Calculated properties

With GLLB-SC, we obtain for Cd4S2TeSe in I-42m a CBM effective mass of 0.12 m₀. With PBE, we obtain for ZnInAlS₄ in No. 160 a CBM effective mass of 0.16 m₀. With PBE+D4, we obtain for GaBP₂ in No. 156 a CBM effective mass of 0.32 m₀. With LDA, we obtain for ordered ZnSe₀.₇₅Te₀.₂₅ in No. 1 a CBM effective mass of 0.09 m₀. With PBEsol, we obtain for YSc₂InN₄ in No. 139 a CBM effective mass of 0.30 m₀. Calculations on MoWTe4 in C2/m with LDA (remark: doubtful) yield a CBM effective mass of 0.55 m₀. Calculations on Al₂GaBAs₄ in No. 111 with PBEsol yield a CBM effective mass of 0.22 m₀. Calculations on PdTa2N3Br3 in Cm with PBE+D3(BJ) yield a CBM effective mass of 2.39 m₀. Calculations on ordered WS₁.₅Se₀.₅ in No. 6 with r²SCAN+D3(BJ) (remark: doubtful) yield a CBM effective mass of 0.56 m₀. Calculations on BaSrCu4O4 in I-4m2 with WC yield a CBM effective mass of 0.36 m₀. Calculations on a sheet of alpha-PbO in P4/nmm (2 layers) with LDA yield a CBM effective mass of 0.48 m₀. With r2SCAN, we obtain for a two-dimensional (2D) nanosheet of theophrastite (H₂NiO₂) (1-layer) a CBM effective mass of 0.72 m₀. With PBE, we obtain for InAl₂GaO₆ in No. 146 a CBM effective mass of 0.30 m₀. With RPBE+D3, we obtain for a two-dimensional (2D) nanosheet of BiSbSe₂Te in No. 160 (2-layer-thick film) a CBM effective mass of 0.10 m₀. Calculations on ordered Mg₀.₅Zn₀.₅Se in No. 186 with PBE yield a CBM effective mass of 0.13 m₀. Calculations on RbBS₃ in No. 14 with r2SCAN yield a CBM effective mass of 1.56 m₀.